DFT results

As measured, GaAs (F-43m) has a density of 5307 kg/m³ (cubic, single crystal) and a cohesive energy of 3.25 eV per atom (zincblende). According to r2SCAN, GaAs has a D_calc of 5.27 g/cm³, a decomposition energy ΔE_d (compound minus competing phases) of -451 meV atom⁻¹ and a cohesive energy of the solid of 3.30 eV atom⁻¹. At the the study of adsorption in HSE06 (starting from r²SCAN's structures) level, monoclinic AgScV₂O₇(100) surface (P2₁/c) (slab: large) shows a ΔE_ads(H₂O) at the HSE06 level of -0.98 eV.